Q: What does HSE06 give for ScNi₄Au [F4̄3m, cubic] ([111] axis strained uniaxially by +3.6%)?
A: The density of states within about 0.2 eV of the Fermi level is 0.452 states/eV per atom, the energy relative to the unstrained cell is 11.11 meV/atom and the uniaxial stress, positive in tension is 7.500 GPa.

Q: What does r2SCAN give for caesium nitrite [Imm2, orthorhombic] (remark: doubtful)?
A: The hole mass (harmonic mean over directions) is 2.946 m_e.